| Crystal | Symmetry | Theory | Average volume per atom [Å^3/atom] |
|---|---|---|---|
| In3 Ti1 | I4/mmm | PET-MAD-S 1.6 (machine-learned potential) | 21.0 |